DFT results

Calculations on the (10-10) surface of BiCuYb (space group P63mc, no. 186) (thickness t = 15.9 Å) with v2-sregTM yield a density of states within about 0.2 eV of the Fermi level of 0.189 states/eV per atom.
Calculations on Hf3Pd5 (space group P4/mmm, no. 123) with DFT-PBEsol yield a density of states within about 0.2 eV of the Fermi level of 0.492 states/eV per atom, a shear modulus (Hill average) of 56.72 GPa, a Young's modulus (Hill average) of 153.7 GPa, an elastic constant C11 of 220.8 GPa, an elastic constant C12 of 177.0 GPa and an elastic constant C13 of 126.8 GPa.
Calculations on Al4MgY (space group Immm, no. 71) with hybrid DFT (HSE06) yield a density of states within about 0.2 eV of the Fermi level of 0.308 states/eV per atom.
With hybrid DFT (HSE06), we obtain for the (100) surface of Ge2MnNiY (space group I-4m2, no. 119) (thickness t = 8.0 Å) a density of states within about 0.2 eV of the Fermi level of 0.320 states/eV per atom, a spin polarisation near the Fermi level of 31.11 % and a largest spin moment on one atom of 4.228 μB.
With DFT-PBEsol, we obtain for the (110) surface of RuCuZn2 (space group Fm-3m) (6.2 Å film) (remark: doubtful: the average over energy may be far from the value at the Fermi level itself, and can even change the other way) a density of states within about 0.2 eV of the Fermi level of 0.731 states/eV per atom.
With TM, we obtain for the (11-20) surface of GePdTi (space group P63mc, no. 186) (thickness t = 4.2 Å) a density of states within about 0.2 eV of the Fermi level of 0.800 states/eV per atom.
With rev-vdW-DF2, we obtain for Ir2ZnZr (space group Fm-3m, no. 225) a density of states within about 0.2 eV of the Fermi level of 0.124 states/eV per atom.
With DFT (r2SCAN), we obtain for the (100) surface of Cr3MoRh4 (space group I4/mmm, no. 139) (thickness t = 3.7 Å) (remark: not the ground state; doubtful) a density of states within about 0.2 eV of the Fermi level of 1.379 states/eV per atom and a largest spin moment on one atom of 3.357 μB.
With DFT-PBEsol, we obtain for the (010) surface of Li3O4Os (space group C2/m, no. 12) (thickness t = 7.2 Å) (remark: not the ground state) a density of states within about 0.2 eV of the Fermi level of 0.204 states/eV per atom, a spin polarisation near the Fermi level of -14.39 % and a largest spin moment on one atom of 1.222 μB.
Calculations on the (110) surface of Hf5NbRh4 (space group P4/mmm, no. 123) (thickness t = 4.7 Å) with DFT (r2SCAN) yield a density of states within about 0.2 eV of the Fermi level of 0.804 states/eV per atom.
Calculations on a (010) slab of Ni2Sc2Zn (≈8-Å-thick layer with the outermost Ni substituted by Pt, indices in the ordered crystal's lattice basis) with hybrid DFT (HSE06) yield a density of states within about 0.2 eV of the Fermi level of 0.545 states/eV per atom, a spin polarisation near the Fermi level of 17.53 % and a largest spin moment on one atom of 0.339 μB.
With DFT-PBEsol, we obtain for the (001) surface of AuPd2 (space group C2/c, no. 15) (thickness t = 4.6 Å) a density of states within about 0.2 eV of the Fermi level of 1.772 states/eV per atom.
With DFT-PBEsol, we obtain for the (100) surface of AsCuOPd (space group P4/nmm, no. 129) (thickness t = 3.9 Å) (remark: doubtful) a density of states within about 0.2 eV of the Fermi level of 0.385 states/eV per atom.
With hybrid DFT (HSE06), we obtain for a (100) film of V2WSi2 (about 10 Å thick (on the ordered crystal's own axes), with Mo for the outermost V) a density of states within about 0.2 eV of the Fermi level of 0.403 states/eV per atom.
With vdW-DF3-opt1, we obtain for the (110) surface of C5Ti6 (space group C2/m, no. 12) (thickness t = 4.4 Å) a density of states within about 0.2 eV of the Fermi level of 0.796 states/eV per atom.
With hybrid DFT (HSE06), we obtain for the (010) surface of Mn2TiS4 (space group C2/m) (8.2 Å film) a density of states within about 0.2 eV of the Fermi level of 0.148 states/eV per atom and a spin polarisation near the Fermi level of 98.70 %.
With PBEsol+SOC, we obtain for the (110) surface of Fe5CoPt4 (space group Pmmm) (4.3 Å film) a density of states within about 0.2 eV of the Fermi level of 0.939 states/eV per atom, a largest spin moment on one atom of 3.101 μB and a largest orbital moment on one atom, in size of 0.118 μB.
With DFT (r2SCAN), we obtain for RhRuVZn (space group F-43m, no. 216) a density of states within about 0.2 eV of the Fermi level of 0.208 states/eV per atom and a mean Fermi velocity of 2.574 10⁵ m/s.
Calculations on the (11-20) surface of Co3Fe (space group R-3m, no. 166) (thickness t = 6.2 Å) with DFT (r2SCAN) yield a density of states within about 0.2 eV of the Fermi level of 0.723 states/eV per atom, a spin polarisation near the Fermi level of -64.92 % and a largest spin moment on one atom of 3.249 μB.
Calculations on the (10-10) surface of Ir3V (space group P63/mmc, no. 194) (thickness t = 9.4 Å) with DFT (r2SCAN) yield a density of states within about 0.2 eV of the Fermi level of 0.695 states/eV per atom.
Calculations on the (10-10) surface of CuTe2Ti6 (space group P-62m, no. 189) (thickness t = 12.2 Å) with DFT-PBEsol yield a density of states within about 0.2 eV of the Fermi level of 1.447 states/eV per atom.
Calculations on the (110) surface of Al2Co2NiPt (space group P4mm, no. 99) (thickness t = 5.9 Å) with vdW-DF2 yield a density of states within about 0.2 eV of the Fermi level of 0.911 states/eV per atom, a spin polarisation near the Fermi level of -32.35 % and a largest spin moment on one atom of 1.381 μB.
With DFT (r2SCAN), we obtain for the (110) surface of ZrTi4Co (space group P4/mmm) (4.2 Å film) a density of states within about 0.2 eV of the Fermi level of 1.032 states/eV per atom and a largest spin moment on one atom of 1.207 μB.
With DFT-PBEsol, we obtain for the (001) surface of Cu3Ni (space group Pmmn, no. 59) (thickness t = 8.6 Å) a density of states within about 0.2 eV of the Fermi level of 0.482 states/eV per atom.
Calculations on the (100) surface of AgCl6InRb (space group C2, no. 5) (thickness t = 3.5 Å) with DFT (r2SCAN) yield a density of states within about 0.2 eV of the Fermi level of 0.415 states/eV per atom.
Calculations on the (100) surface of CuIn2La (space group Cmcm, no. 63) (thickness t = 9.0 Å) with DFT (r2SCAN) yield a density of states within about 0.2 eV of the Fermi level of 0.524 states/eV per atom.
Calculations on the (11-20) surface of palladium monotelluride (PdTe) (space group R3m, no. 160) (thickness t = 16.6 Å) with DFT (r2SCAN) yield a density of states within about 0.2 eV of the Fermi level of 0.354 states/eV per atom.
With DFT-PBEsol, we obtain for the (11-20) surface of Al2NiTi (space group P3m1, no. 156) (thickness t = 8.4 Å) a density of states within about 0.2 eV of the Fermi level of 0.777 states/eV per atom.
With r2SCAN+SOC, we obtain for the (010) surface of Sc3GeTe2 (space group C2/c) (18.1 Å film) a density of states within about 0.2 eV of the Fermi level of 0.453 states/eV per atom.
With DFT-PBEsol, we obtain for the (100) surface of NiSe4Y5 (space group I4/m, no. 87) (thickness t = 8.9 Å) (remark: doubtful: the average over energy may be far from the value at the Fermi level itself, and can even change the other way) a density of states within about 0.2 eV of the Fermi level of 0.737 states/eV per atom.
With hybrid DFT (HSE06), we obtain for Al3Au2Hf3Rh (space group P-62m, no. 189) a density of states within about 0.2 eV of the Fermi level of 0.328 states/eV per atom.
With DFT (r2SCAN), we obtain for Fe2PdAl2B2 (space group Cmmm) a density of states within about 0.2 eV of the Fermi level of 0.313 states/eV per atom, a spin polarisation near the Fermi level of 1.01 % and a largest spin moment on one atom of 1.630 μB.